First-principles data

GeSi7 in P-43m, +1.2% uniaxial strain along [111] by r2SCAN -> volume 20.6 Å³/atom